First-principles data

Q: What does hybrid DFT (HSE06) give for PbSnO$_3$ (R$\bar{3}$c) (6 GPa) (remark: doubtful: it includes the strain energy of another functional's geometry)?
A: The enthalpy relative to the Fd$\bar{3}$m phase is -159.6 meV atom⁻¹.